DFT results

Task: estimate the DFT-r2SCAN result for Cd₂AuZn₃ (R-3m) (+1% biaxial strain in the (0001) plane).
Answer: D(E) averaged from about 0.2 eV below to about 0.2 eV above E_F 0.237 states/eV per atom and average of the two in-plane principal stresses (tension taken as positive) 1.233 GPa

Q: What does r2SCAN+rVV10 give for Nb₃Ta₅ (P4/mmm)?
A: The D(E) averaged from about 0.2 eV below to about 0.2 eV above E_F is 1.343 states/eV per atom.

Q: What does rMGGAC give for La₂Rh₄FeBi₃ (P-4m2) (remark: not the ground state)?
A: The D(E) averaged from about 0.2 eV below to about 0.2 eV above E_F is 0.682 states/eV per atom, the near-E_F spin polarization is -13.09 % and the highest spin magnetic moment among all atomic sites is 3.282 μ_B.

Task: estimate the DFT-r2SCAN result for Sc2FeGa4Ge2 (I4/mmm).
Answer: D(E) averaged from about 0.2 eV below to about 0.2 eV above E_F 0.359 states/eV per atom, Voigt–Reuss–Hill shear modulus 49.02 GPa, Hill Young's modulus E_H 126.1 GPa, elastic constant C11 171.6 GPa, elastic constant C12 40.78 GPa and elastic constant C13 71.18 GPa

Q: What does DFT-r2SCAN give for Cd₆InSb (I4/mmm) (on the lattice of Au6InSb) (remark: doubtful)?
A: The D(E) averaged from about 0.2 eV below to about 0.2 eV above E_F is 0.390 states/eV per atom.

Q: What does r2SCAN+D3(BJ) give for LuYAsSb (R3m)?
A: The D(E) averaged from about 0.2 eV below to about 0.2 eV above E_F is 0.117 states/eV per atom.

Task: estimate the DFT-PBEsol result for TaN (P-62m) (+3.6% shear strain between [1-100] and [11-20]).
Answer: D(E) averaged from about 0.2 eV below to about 0.2 eV above E_F 0.103 states/eV per atom, elastic strain energy 7.486 meV per atom and shear stress σ_s 5.918 GPa

Task: estimate the DFT-PBEsol result for Ta₂Ag₂C (R-3m).
Answer: D(E) averaged from about 0.2 eV below to about 0.2 eV above E_F 0.545 states/eV per atom, Voigt–Reuss–Hill shear modulus 51.35 GPa, Hill Young's modulus E_H 139.9 GPa, elastic constant C11 251.6 GPa, elastic constant C12 148.3 GPa and elastic constant C13 119.2 GPa

Q: What does MS-B86bl give for CaCuOSe (P4/nmm) (on the lattice of CaCuOTe) (remark: doubtful)?
A: The D(E) averaged from about 0.2 eV below to about 0.2 eV above E_F is 0.977 states/eV per atom.

Task: estimate the SCAN result for Pt₂In₃ (P-3m1).
Answer: D(E) averaged from about 0.2 eV below to about 0.2 eV above E_F 0.205 states/eV per atom

Task: estimate the DFT-PBEsol result for Lu₂CS (R-3m).
Answer: D(E) averaged from about 0.2 eV below to about 0.2 eV above E_F 0.086 states/eV per atom

Q: What does DFT-HSE06 give for LaBi (lanthanum bismuthide) (P4/mmm) (at 6 GPa)?
A: The D(E) averaged from about 0.2 eV below to about 0.2 eV above E_F is 0.426 states/eV per atom.